DFT results

According to ωB97X-D3(BJ), the reactant-side complex (gas-phase protolysis, Ti(NH₂)₃Br + NH₃ → Ti(NH₂)₄ + HBr) (spin-zero state) has a r_Ti–Br (bond cleaved in the reaction) of 2.46 Å, a Mayer bond order of the Ti–Br bond broken in the reaction of 0.83, a r_H–N (bond cleaved in the reaction) of 1.02 Å, a Mayer bond order of the H–N bond broken in the reaction of 0.97, a Ti–N separation for the bond created by the reaction of 2.34 Å and a Ti-N Mayer bond order (bond formed by the reaction) of 0.30.